DFT results

With HSE06, we obtain for a Ga dangling bond (backed by three N) with added O near the interface of SiO2 on the polar faces of Al0.25Ga0.75N (0.6 Å into the Al0.25Ga0.75N from interface 1, the metal face, (0001), of Al0.25Ga0.75N against SiO2) (remark: one site in one model; a metastable level; a lower structure may be missing; the passivant also bonds to other atoms; this method missed its lab check) a (0/-1) charge transition level above the VBM of Al0.25Ga0.75N of 1.03 eV.

With TASK, we obtain for an interface-adjacent H interstitial in the Al2O3/Al0.25Ga0.75N(0001) heterostructure (2.4 Å into the Al0.25Ga0.75N from interface 2, the N face, (000-1), of Al0.25Ga0.75N against Al2O3, bonded to 1 N at charge +1, bonded to 2 Al + 1 Ga at charge -1) (remark: one site in one model; one charge is only metastable; the same calculation in HSE06 missed its lab check) a (+1/0) charge transition level above the VBM of Al0.25Ga0.75N of 4.25 eV.

With TASK, we obtain for an N dangling bond (backed by two Ga and one Al) with Se in place of the N near the interface of Si3N4 on the polar faces of Al0.25Ga0.75N (1.1 Å into the Al0.25Ga0.75N from interface 2, the N face, (000-1), of Al0.25Ga0.75N against Si3N4) (remark: one site in one model; one charge is only metastable; includes a wider rearrangement of the stack; the carrier is trapped on other atoms nearby; the same calculation in HSE06 missed its lab check) a (0/-1) charge transition level above the VBM of Al0.25Ga0.75N of 4.26 eV and a (0/-2) charge transition level above the VBM of Al0.25Ga0.75N of 3.93 eV.